DFT (PBEsol) predicts that a Fe_Co center in SnCoCuS4 (Imma) (1 in 4) has a net magnetic moment of the simulation cell (spin only) of 1 μ_B and a highest spin magnetic moment among all atomic sites of 0.770 μ_B. HSE06 hybrid DFT gives Mo3Ta2 (110) (P4/mmm) (9.0 Å film) (remark: doubtful) a density of states within about 0.2 eV of the Fermi energy of 0.548 states/eV per atom. r2SCAN+D3(BJ) gives a Sb_Bi center in BiTeO3I (P2_1/c) (1 in 4) a lattice constant a of 9.130 Å, a b of 7.143 Å, a length of lattice vector c of 7.971 Å, an average distance from the dopant site to its 5 nearest neighbors of 2.333 Å and a relative change in volume per atom of 0.025 %. PET-MAD-S 1.6 (machine-learned potential) gives Ta4SiSe8 (F-43m) a formation energy from the elements of -0.79 eV atom⁻¹. r2SCAN+SOC gives an As_P center in ZnRbP (P6_3/mmc) (1 in 18) a theoretical largest gap near E_F of 1.056 eV and a theoretical ε(lowest unoccupied) − ε(highest occupied) of 1.056 eV. DFT (PBEsol) predicts that V3S4 (C2/m) has a density of states within about 0.4 eV of the Fermi energy of 0.598 states/eV per atom, a spin polarisation of the electronic states near the Fermi level of 10.54 % and a highest spin magnetic moment among all atomic sites of 1.469 μ_B. r2SCAN meta-GGA gives a Fe_Ir center in ullmannite-type IrSbSe (P2_13) (1 in 8) a substitution energy E_sub of 1.52 eV. r2SCAN meta-GGA predicts that Y4RuIr2 (R-3m) has a lattice constant a of 4.804 Å and a length of lattice vector c of 23.46 Å. HISS+SOC gives an atomically thin sheet of Te2Se (P6_3mc) (2 layers) (remark: doubtful) an ionization potential of 6.10 eV. MACE-MPA-0 (machine-learned potential) predicts that a Fe_Cr center (site 2 of 3) in Cr5B6 (Cmmm) (1 in 20) has a substitution energy E_sub of 0.76 eV. DFT (PBEsol) gives a (11-20)-cut slab of ScYRb2S4 (about 8 Å thick, with Cs for the outermost Rb) a ⟨d_NN⟩ of 2.708 Å, a thickness d from the bottommost to the topmost atom of 7.129 Å and a distance from a substituent to the closest unsubstituted atom of the slab of 3.406 Å. r2SCAN meta-GGA predicts that C substituting for N (next to 3 Ga and 1 In) in InGa3N2As2 (R3m) (1 in 8) (remark: doubtful) has a substitution energy E_sub of 0.83 eV. DFT-LDA gives a Pd_Sn center in Sn2Ir (Fm-3m) (1 in 16) (remark: doubtful: it includes the strain energy of another functional's geometry) a substitution energy E_sub of 0.73 eV. r2SCAN+D3(BJ)-ATM gives a neutral Va_Si center in Zn3Sc2Si (Fmmm) (36-atom cell) a density of states within about 0.4 eV of the Fermi energy of 0.534 states/eV per atom. HSE06 hybrid DFT gives a neutral Va_Na center (site 1 of 2) in Pd3NaSi2 (Imm2) (36-atom cell) a density of states within about 0.4 eV of the Fermi energy of 0.181 states/eV per atom. DFT (PBEsol) predicts that Ta3ZrSi4C8 (P1) has a density of states within about 0.4 eV of the Fermi energy of 0.301 states/eV per atom and a mixing enthalpy with respect to Cm TaSiC2 and Cm ZrSiC2 of -3.147 meV/atom. r2SCAN meta-GGA predicts that a Hf_Zr center (next to 2 In and 10 Zr) in InZr5 (P-62m) (1 in 30) has a lattice constant a of 5.544 Å, a length of lattice vector c of 5.179 Å, an average distance from the dopant site to its 12 nearest neighbors of 3.183 Å and a relative change in volume per atom of -0.150 %. HSE06 hybrid DFT predicts that Cd3BeS4 (100) (I-42m) (11.2 Å film) has a ⟨d_NN⟩ of 2.246 Å, a film thickness measured between the outermost atomic centers of 11.37 Å and a shortest interatomic distance of 2.025 Å. HSE06 hybrid DFT gives a neutral Sr vacancy (site 1 of 2) in Sr3Ta2TiO9 (P-3m1) (45-atom cell, from the pure elements) (remark: doubtful: it includes the strain energy of another functional's geometry) a formation energy of 1.13 eV. r2SCAN meta-GGA predicts that AgAu4Mn (101) (P4/mmm) (6.3 Å film) (remark: not the ground state) has a ⟨d_NN⟩ of 2.741 Å, a film thickness measured between the outermost atomic centers of 5.100 Å and a shortest interatomic distance of 2.651 Å. r2SCAN+D3(BJ)-ATM gives Y substituting for Ca in CaCuF5 (C2/c) (1 in 4) (remark: not the ground state) a net magnetic moment of the simulation cell (spin only) of 7 μ_B and a highest spin magnetic moment among all atomic sites of 1.186 μ_B. MS0 predicts that TaLaSrBaO6 (Cm) has a formation energy from the elements of -3.28 eV atom⁻¹. rev-vdW-DF2 predicts that GaAuS2 (010) (Cc) (4.2 Å film) has an ionization potential of 5.73 eV. DFT (PBEsol) gives Hg2Cd3S3Se2 (C2) a lowest optical phonon frequency at Γ (imaginary shown as negative) of 31.57 cm^-1.